DFT results

According to r²SCAN, W2Nb3 in C2/m, No. 12 has a calculated energy band gap of 0.00 eV.
According to HSE06, gallium tantalate (GaTaO4) in Immm, No. 71 has an energy relative to the ordered Cmmm structure of 31.76 meV per atom.